Computed values

Ag5Cl3I2 [Immm], +1% biaxial strain in the (001) plane by PBE (remark: doubtful) → hole effective mass (harmonic mean over directions) 0.596 m_e